Compound & Case & Theory & Remark & Integrated spin magnetization in the atom's Voronoi volume [electrons] \\
\hline
4H-silicon carbide & defect pair of carbon-site boron and silicon-site aluminum (B$_{C}$–Al$_{Si}$), 4H polytype, charge +1, spin 1/2, on the hexagonal site of Si and the quasi-cubic site of C, about Cs symmetry, nucleus: Si with 3 C at 1.87 to 1.90 Å and 1 B at 1.93 Å, 1.93 Å from the atom with the most spin & r2SCAN on HSE06 geometries & this charge is never the stable one; probably depends on the cell's size; a mean over unlike nuclei or directions & 0.000 \\
monoclinic hafnia & defect pair of the lithium interstitial and hafnium-site yttrium (Li$_{i}$–Y$_{Hf}$), charge -1, spin 1/2, about C1 symmetry, nucleus: Hf with 7 O at 2.08 to 2.26 Å, 3.21 Å from the atom with the most spin & DD-PBE0 on HSE06 geometries & this charge is never the stable one & 0.154 \\